At the ωB97M-V/SMD//B3LYP-D4 with no outer waters level, aqueous [WO3(C6H5O3)(OH)]²⁻ (distorted octahedral, singlet, ligand bound by 1 carbonyl O and 1 phenolic O; ligand, in any protonation state: maltolate) shows an IAO partial charge of W of 1.98 e, an intrinsic atomic orbital charge on the maltolate ligand of -0.58 e, a net IAO charge on coordinated hydroxide of -0.63 e, a mean q_IAO per oxo ligand of -0.92 e and a most positive IAO partial charge among the hydrogen atoms of 0.368 e.